First-principles data

ZrV3Si2Ge2 (Pm) was studied in GGA-PBEsol, where its ⟨dNN⟩ (V site, 7-fold coordination) equals 2.583 Å.
Within GGA-PBEsol, HfVS4 (Pc) is found to have a ⟨dNN⟩ (V site, 7-fold coordination) of 2.446 Å.